First-principles data

1. ScTbGe (space group I4/mmm): DFT (r2SCAN) interband ε2 (3 eV) 10, interband ε2 (5 eV) 9.3
2. Ta2Co21B6 (space group Fm-3m): DFT (r2SCAN) states at the Fermi level 0.72 per eV per atom
3. Sn4InAs5 (space group R3m): hybrid DFT (HSE06) computed least direct gap 0.75 eV, computed band gap with spin-orbit coupling 0.61 eV, computed least direct gap with spin-orbit coupling 0.70 eV
4. GdHICl (space group P63mc): r²SCAN+rVV10 shifted to the HSE06 gap onset of direct absorption at 1 per μm 4.37 eV, computed onset above band gap 0.07 eV, onset of direct absorption at 10 per μm 4.97 eV, direct absorption at 589 nm 0.00 per μm, efficiency of an ideal solar cell 0.5 μm thick by direct absorption 0.0 %
5. PtNi2W (space group Pnma): DFT (r2SCAN) volume 13 Å³/atom
6. GaCo4Mn3 (space group I4/mmm): DFT (r2SCAN) shear modulus 116 GPa, Young's modulus 290 GPa, Poisson ratio 0.26, density 8.54 g/cm³, hydrostatic bulk modulus 198 GPa, universal anisotropy index 0.71
7. TaCu3Se2S2 (space group Cmm2): DFT (r2SCAN) distance to the next valence band 0.00 eV
8. SnIn2Sr5 (space group I4/mcm): DFT (r2SCAN) nearest neighbours (In–In) 2.81 Å, nearest neighbours (Sr–In) 3.48 Å, nearest neighbours (Sr–Sn) 3.64 Å
9. GaCdBaF7 (space group C2/c): hybrid DFT (HSE06) computed least direct gap 6.85 eV, computed band gap with spin-orbit coupling 6.84 eV
10. Nb5GaP2 (space group I4/mcm): DFT (r2SCAN) mean Bader charge (Nb) 0.82 e, mean Bader charge (Ga) -1.13 e, mean Bader charge (P) -1.48 e
11. ZrMg3Sc2 (space group P4/mmm): DFT (r2SCAN) net magnetic moment 0.0 μB/atom
12. MoWCa2O6 (space group P21/c): r²SCAN+U distance to the next valence band of its spin 0.08 eV